Computed values

At the r²SCAN level, Al3 As1 P1 Sb1 [No. 156] shows a hole conductivity effective mass (directional harmonic mean) of 0.307 m₀.